DFT results

Ti2CaO4 (space group #63), applied [100]–[001] shear of +1.5%; GFN1-xTB (tight binding); calculated band gap: 0.0 eV
PbAu (space group #11), in the AuSn lattice; LDA (VWN); calculated band gap: 0.0 eV
ordered In0.25Ga0.25Al0.5N (space group #12); r2SCAN+rVV10; calculated band gap: 2.7 eV
GeZrTi2O8 (space group P422), on the lattice of HfZrTi2O8; PBEsol; calculated band gap: 0.3 eV
Ba2In5Al3 (space group P-4m2), +1.5% biaxial strain in the (001) plane, other dimensions held; MGGAC; calculated band gap: 0.0 eV
B1 RbCl; vdW-DF2; calculated band gap: 4.6 eV [experimental value: band gap = 8.29 eV]
AlN (space group #216), pressure: 9 GPa; GW (G0W0 from HSE06); calculated band gap: 5.4 eV [experimental value: AlN (zincblende, F-43m) at ambient pressure: band gap = 5.4 eV (0 K)]
Al5Cu4Mn (space group #123), (100)-plane biaxial strain: -1.5%; GAM; calculated band gap: 0.0 eV
CuSiAsS (space group #160); r2SCAN; calculated band gap: 0.4 eV
Y2SbTe (space group #166); OFR2; calculated band gap: 0.0 eV
H2MgF4 (space group #12); r2SCAN-L; calculated band gap: 6.8 eV
VTa2HfO8 (space group #21), pressure: 3 GPa; HSE06; calculated band gap: 0.0 eV
Pb2SnSTe2 (space group I4/mmm), at 4.5 GPa; HSE06; calculated band gap: 0.3 eV
Ni2FeV (space group #123), (001)-plane biaxial strain: +1%; LDA (VWN) (remark: doubtful); calculated band gap: 0.0 eV
ordered AlAs0.75Sb0.25 (space group #115); HSE06; calculated band gap: 1.7 eV
YGeTaO6 (space group #149), -3% (0001) biaxial strain, out-of-plane dimension fixed; LDA; calculated band gap: 3.8 eV